α-cadmium sulfate (1 0 0) surface, 13.2 Å slab
functional: DFT (PBE)
ionisation energy: 7.59 eV

InGa2Sb3 (1 0 0) surface in Imm2, 6.6 Å slab
functional: DFT (PBE)
ionisation energy: 4.42 eV

ordered Cd0.2Zn0.8S0.2Se0.8 (1 0 0) surface in Imm2, 6.0 Å slab
functional: DFT (PBEsol)
ionisation energy: 5.73 eV

ordered GaTe0.5Se0.5, sheet
functional: DFT (PBEsol)
remark: doubtful
ionisation energy: 5.51 eV

ordered MgI1.25Br0.75 in Cm, sheet, layer number N = 1
functional: DFT (LDA)
ionisation energy: 6.74 eV

magnesium silicide (Mg2Si), (111) film, ca. 15 Å thick
functional: DFT (PBEsol)
ionisation energy: 3.32 eV

ordered Ge0.25Si0.75 (0 0 1) surface in P2/m, 13.4-Å-thick slab passivated with hydrogen
functional: DFT (PBEsol)
ionisation energy: 4.37 eV

ordered SnSe0.5S1.5, neutral S_Sn center (next to 4 S and 2 Se) in a sheet, 36 atoms/cell
functional: DFT (PBE)
ionisation energy: 6.51 eV

ScHgGaO4 in R3m, (11-20) surface, 8.3 Å film
functional: DFT (PBEsol)
ionisation energy: 6.14 eV

In2AlSb2As (0 1 0) surface in Imm2, 6.6 Å slab
functional: DFT (r2SCAN)
ionisation energy: 4.95 eV

ordered Si0.5Sn0.5 (1 0 0) surface in Ama2, 6.3-Å-thick slab passivated with hydrogen
functional: r²SCAN+rVV10
ionisation energy: 4.93 eV

ordered MgS0.2Se0.6Te0.2 (1 0 0) surface in Imm2, 4.3 Å slab
functional: TPSS
ionisation energy: 5.74 eV

KAg2AsO4 (1 0 0) surface in I-42m, 11.8 Å slab
functional: revPBE+D3(BJ)
ionisation energy: 5.14 eV

matlockite-type bismuth oxybromide, sheet, 3-layer
functional: optB86b-vdW
ionisation energy: 7.25 eV
observed: BiOBr (P4/nmm): ionisation energy = 5.94 eV (as-prepared powder, UPS)

ordered InP0.5As0.5 (11-20) surface in P3m1, 4.2 Å slab
functional: PBE0@PBE
ionisation energy: 6.17 eV

PtSSe, sheet
functional: DFT (PBE)
remark: doubtful
ionisation energy: 6.31 eV